Simulation summary

- CuAl in C2/m, monoclinic, 0.2 at% Al above stoichiometry, axes chosen so that β = 125°: RPBE + transition-state theory with r2SCAN vibrations (remark: the same calculation in r2SCAN missed its lab check on diffusion in compounds; leaves out a mechanism that could be faster; a lower path may exist) local Arrhenius slope at 300 °C, as an activation energy, of the net-transport (not tracer) diffusivity of Al in the b direction 1.31 eV, log10 D_Al (cm²/s) at 100 °C, ∥ b, net transport, not tracer -20.0, log10 D_Al (cm²/s) at 300 °C, ∥ b, net transport, not tracer -13.9, log10 D_Al (cm²/s) at 400 °C, ∥ b, net transport, not tracer -12.1